Simulation summary

## Y2S3 in Pnma, P on S's site, site 4c at 0.12 0.25 0.94
r2SCAN with HSE06 band edges results
remark: further charges may be stable
(+3/+1) thermodynamic transition level above the valence band edge: 0.50 eV
(+3/+1) thermodynamic transition level below the conduction band edge: 0.95 eV
(+1/−1) thermodynamic transition level above the valence band edge: 1.19 eV
(+1/−1) thermodynamic transition level below the conduction band edge: 0.26 eV

## rhombohedral SrNi2(AsO4)2 (0001) surface in R-3, No. 148, terminated by half a plane of Sr over O, from the bulk band edges
r2SCAN+U results
electron affinity (EA): 2.08 eV

## NaCl-type MnN
r2SCAN results
nearest-neighbour bond length d(Mn–N): 2.09 Å

## monoclinic Y2Br5 in P2_1/m, No. 11
r2SCAN+rVV10 results
E_above_hull: 0.0 meV atom⁻¹
atomization energy per atom: 4.35 eV per atom
density: 4.70 g/cc

## orthorhombic Na2AgAs (100) surface in Cmcm, No. 63, terminated by Na over AgAs
r2SCAN results
shift of the outer Na atoms toward the vacuum, relative to the slab midplane: -0.21 Å

## cubic Li2MgSi in P-43m, No. 215, Mg-on-Li antisite, Wyck. 3d, x/a = 0.5, y/b = 0, z/c = 0
HSE06 results
(+1/0) thermodynamic transition level above the valence band edge: 0.48 eV
(+1/0) thermodynamic transition level below the conduction band edge: 0.02 eV

## orthorhombic KCuZrSe3 in Cmcm, No. 63, hole trapped by its own lattice distortion
r2SCAN results
remark: no self-trapped carrier was found
self-trapping energy: 0.00 eV

## G-phase Zr6Co16Si7, Ga at infinite dilution
r2SCAN results
remark: it replaces Si; with a chemical potential of -1.77 eV for the replaced atom
enthalpy of solution from the pure element: -0.66 eV

## monoclinic Ti2VC2 in C2/m, No. 12
r2SCAN results
nearest-neighbour bond length d(V–C): 1.99 Å
nearest-neighbour bond length d(Ti–C): 2.05 Å

## orthorhombic CrB4 (011) surface in Immm, No. 71, terminated by B over Cr and, on the other side, terminated by B over B
r2SCAN results
mean surface energy γ: 3.32 J m-2
mean tensile surface stress averaged over in-plane directions: 1.6 N/m

## monoclinic AlTaO4 in C2/m, No. 12, Cl-on-O substitution, crystallographic site 4i, (x, y, z) = (0.14, 0, 0.03)
r2SCAN with HSE06 band edges results
(+1/0) thermodynamic transition level above the valence band edge: 4.80 eV
(+1/0) thermodynamic transition level below the conduction band edge: 0.95 eV

## L12 TiRh3 (111) surface, terminated by TiRh3 over TiRh3
r2SCAN results
work function φ: 4.64 eV

## rhombohedral Na2Sn(OH)6 (0001) surface in R-3, No. 148, terminated by 3 H over 3 O, from the bulk band edges
HSE06 results
ionization potential: 6.52 eV

## orthorhombic HfO2 in Pca2_1, No. 29, Sc-on-Hf substitution paired with a Sr-on-Hf substitution
r2SCAN results
remark: the host may rearrange around Sc_Hf–Sr_Hf(+1)
(+1/0) thermodynamic transition level above the valence band edge: 0.04 eV

## triclinic C28H16Cu2FeN12 in P-1, No. 2, Si-on-N substitution, crystallographic site 2i, (x, y, z) = (0.12, 0.09, 0.86)
r2SCAN+rVV10 with HSE06 band edges results
(0/−1) thermodynamic transition level above the valence band edge: 1.43 eV
(0/−1) thermodynamic transition level below the conduction band edge: 1.29 eV

## tetragonal Ga2SiTe (101) surface in I-42d, No. 122, terminated by half a plane of Ga over Te
r2SCAN+rVV10 results
surface energy per unit area: 0.85 J m-2